Task: estimate the r2SCAN result for amorphous magnesium silicon titanium oxynitride (Mg0.57Si0.36Ti0.07O1.226N0.136) (remark: a learned potential made the glass).
Answer: calculated gap with tail states 3.041 eV

Task: estimate the r2SCAN+rVV10 result for a-Te0.76Sb0.13S0.06Ge0.05 (remark: a learned potential made the glass; its conductivities tend to be high).
Answer: Cahill minimum lattice thermal conductivity at 300 K 0.24 W/(m·K), Cahill–Pohl κ_min in the high-temperature limit 0.24 W/(m·K), longitudinal sound velocity 2.23 km s⁻¹ and transverse sound speed cT 1.24 km s⁻¹

Task: estimate the r2SCAN+rVV10 result for a-S0.39Ge0.37Sb0.24 (remark: a learned potential made the glass).
Answer: mass density ρm 4.37 g/cm3

Q: What does HSE06 give for interstitial carbon (C_i) in a-O-Si (33.3 at.% Si, balance O) (site-to-site average) (remark: this method failed its lab check; a learned potential made the glass; HSE06 spreads holes too much in silica)?
A: The double acceptor level (-1/-2) above Ev is 7.10 eV, the double acceptor level (-1/-2) below Ec is 0.39 eV, the transition level (+2/0) above Ev is 2.71 eV and the transition level (+2/0) below Ec is 4.78 eV.